{"compound": "Ta2Nb2Pd(107) surface", "space_group": "#139", "method": "DFT (r2SCAN)", "γ_surf [J/m^2]": 2.25}